First-principles data

We ran r2SCAN meta-GGA on YNi2Pt3 [P6/mmm] and found that its reflectance (450 nm) is 60 %, its reflectance (550 nm) is 62 %, its reflectance (633 nm) is 65 % and its reflectance (650 nm) is 66 %.
We ran r2SCAN meta-GGA on PtPd$_{5}$Sc$_{4}$ [C2/m] and found that its reflectance (450 nm) is 41 %, its reflectance (550 nm) is 48 %, its reflectance (633 nm) is 50 % and its reflectance (650 nm) is 50 %.
When Hf$_{4}$AuS$_{8}$ [F$\bar{4}$3m] is calculated with r2SCAN meta-GGA, the reflectance (450 nm) is 39 %, the reflectance (550 nm) is 32 %, the reflectance (633 nm) is 27 % and the reflectance (650 nm) is 26 %.
We ran r2SCAN meta-GGA on Pt9In2Al [P4/mmm] and found that its reflectance (450 nm) is 63 %, its reflectance (550 nm) is 67 %, its reflectance (633 nm) is 62 % and its reflectance (650 nm) is 61 %.